Simulation summary

otherwise clean GaSb(110), reaction PH2* + H* → PH* + H2(g) (elimination from an adsorbed fragment; the group's H leaves with the other site's H) at two bonded surface atoms (Ga-PH2 and Sb-H), 1.58 nm² cell | transition-state theory on RPBE//r2SCAN+rVV10 (remark: not checked against measurements; a higher saddle may lie on the way) | log10 of the rate constant of crossing the barrier in s⁻¹ (400 °C) 5.3 | log10 of the rate constant of crossing the barrier in s⁻¹ (550 °C) 6.9 | log10 of the rate constant of crossing the barrier in s⁻¹ (700 °C) 8.0
Sn_i in amorphous Ta₂O₅, charge +4, mean over cells' lowest sites | DFT-r2SCAN (remark: a learned potential made the glass) | Bader charge of Sn 2.61 e | net spin moment 0.0 μB
CSi (F4̄3m), Fe substituting for Si at the C core of the Lomer edge dislocation, Burgers vector 1/2⟨110⟩, line along ⟨110⟩, glide plane (001), core structure: 5/7 ring, one defect per 12.3 Å of line | HSE06 on r2SCAN geometries (remark: the same calculation in r2SCAN missed its lab check in Si; the crystal between the cell's cores is strongly sheared) | binding energy to the dislocation (positive if they attract, charge -1) 1.50 eV | binding energy to the dislocation (positive if they attract, charge +1) 1.31 eV
gas-phase ligand exchange SiH2I2 + SiH2I2 → SiHI3 + SiH3I | ωB97X-D3(BJ) | Si-H distance (reacting bond in the reactant) 1.48 Å | Si-H Mayer bond order (reacting bond in the reactant) 0.94 | Si-I distance (reacting bond in the reactant) 2.41 Å | Si-I Mayer bond order (reacting bond in the reactant) 1.18 | Hirshfeld charge on the Si in the reactant 0.24 e
WSe2 (P63/mmc), 2H polytype, in tension along [10-10], other stresses relaxed | r2SCAN+rVV10 | distance between the W-Se neighbours that the load stretches most (at 0% tensile strain) 2.531 Å | distance between the W-Se neighbours that the load stretches most (at 1% tensile strain) 2.539 Å | distance between the W-Se neighbours that the load stretches most (at 2.5% tensile strain) 2.552 Å | distance between the W-Se neighbours that the load stretches most (at 5% tensile strain) 2.574 Å | distance between the W-Se neighbours that the load stretches most (at 7.5% tensile strain) 2.598 Å | distance between the W-Se neighbours that the load stretches most (at 10% tensile strain) 2.625 Å
WSi2 (I4/mmm), free-standing 1.14 nm thick (110) film, 5 atomic layers, with 5.6 O atoms/nm² adsorbed in an ordered layer on the top face, 300 K, current along [1-10] | DFT-r2SCAN (remark: not checked against measurements) | ballistic conductance per width (Fermi level shifted by -0.2 eV) 5.67 G₀/nm | ballistic conductance per width (Fermi level shifted by -0.1 eV) 5.07 G₀/nm | ballistic conductance per width (Fermi level shifted by +0.1 eV) 4.81 G₀/nm | ballistic conductance per width (Fermi level shifted by +0.2 eV) 4.39 G₀/nm
Cp2Ru on a clean Ni(111) surface, coverage 1.20 per nm², intact | rev-vdW-DF2 (remark: the same calculation in r2SCAN+rVV10 missed its lab check; partly dissociated, with a bond stretched by over 18%; at best metastable, as a reacted form is lower in r2SCAN+rVV10) | adsorption energy (negative if bound) -1.25 eV
amorphous HfO₂ on an amorphous InGaZn₄O₇ substrate, Hf atom (bonded to 5 O at 2.03 to 2.46 Å and 1 N at 2.08 Å; bonded to the added N; 0.3 Å into the amorphous HfO2 from the interface) at an O vacancy with added N (charge -1; 0.9 Å into the amorphous InGaZn4O7 from the interface) in a stack | PBEsol ΔSCF on HSE06 geometries (remark: atoms' shifts narrowly missed their lab check; one small model of the interface; the frozen core made Hf's shifts 21% too large in test molecules) | core-level Hf 4f binding-energy shift (relative to the mean line inside the amorphous HfO2 without the defect) -0.40 eV | initial-state part of the Hf 4f shift (relative to the mean line inside the amorphous HfO2 without the defect) -0.29 eV | final-state (screening) part of the Hf 4f shift (relative to the mean line inside the amorphous HfO2 without the defect) -0.11 eV
amorphous InGaZnO4 with 6.9 OH per nm², band of the O-H stretch of hydrogen-bonded OH bonded to Ga and In (one mode per cell) at the reacting site before the step O-H* + O-AlMe2* → (O)2AlMe* + CH4 (earlier: AlMe3 monomer binds at O-H and loses Me as CH4), 1.2 nm² cell | DFT-PBEsol (remark: not checked against measurements; one small patch, and a learned potential made the glass) | infrared intensity (per cell, field normal to the surface) 20 km/mol
zinc-blende Si₀.₅Ge₀.₅, Tc incorporated on the Si sublattice, an ordered alloy, charge 0, spin 1/2, about D2d symmetry | PBEsol on HSE06 geometries (remark: another electronic state than HSE06's; not a gapped ground state in this method) | net spin on all the Ge atoms 0.32 electrons | net spin on all the Si atoms 0.36 electrons | net spin on all the Tc atoms 0.33 electrons
monoclinic HfO₂(1̄11) hydroxylated to 2.3 bridged and 2.3 terminal OH groups/nm², N atom (in C9H23HfN3; bonded to 2 C and Hf) of the adsorbed product of the step O-Hf(NEtMe)3* + O → O-Hf(NEtMe)2(NMeCHMe)* + OH (earlier: Hf(NEtMe)4 binds at O-H and loses NEtMe as HNEtMe), coverage 0.76 per nm² | r2SCAN ΔSCF on r2SCAN+rVV10 geometries (remark: not checked against measurements; the product may have lower forms) | core-level N 1s binding-energy shift (relative to N bonded to 2 C and Hf in gaseous Hf(NEtMe)4) 0.21 eV | initial-state part of the N 1s shift (relative to N bonded to 2 C and Hf in gaseous Hf(NEtMe)4) 1.20 eV | final-state (screening) part of the N 1s shift (relative to N bonded to 2 C and Hf in gaseous Hf(NEtMe)4) -0.99 eV
amorphous In-Zn-O with In:Zn = 1:3, O atom (bonded to 2 In and 2 Zn; 3.11 Å from the defect) at an O vacancy holding two H (charge +2; as one H on metal and a hydroxyl; the missing O was bonded to 1 In and 3 Zn; nearest metals In at 1.9 Å, Zn at 2.2 Å, Zn at 2.2 Å, Zn at 2.3 Å and In at 3.3 Å) | DFT-r2SCAN (remark: such values missed their lab check; a learned potential made the glass) | quadrupole coupling C_Q of ¹⁷O -2.76 MHz | field-gradient asymmetry η 0.82